At the PBEsol on HSE06 geometries level, the Ge_{Al}–V_{N} complex in wurtzite aluminium nitride (spin-1/2 center with charge +1, near-Cs symmetry) shows a net unpaired spin on all aluminum atoms combined of 0.44 electrons, a net unpaired spin on all germanium atoms combined of 0.21 electrons and a net unpaired spin on all nitrogen atoms combined of 0.34 electrons.
At the HSE level, the C_{O}–C_{O} complex in alpha-aluminium oxide in No. 167 (spin-1/2 center with charge +1 and roughly C1 symmetry) shows a net unpaired spin on all aluminum atoms combined of 0.25 electrons, a net unpaired spin on all carbon atoms combined of 0.62 electrons and a net unpaired spin on all oxygen atoms combined of 0.13 electrons.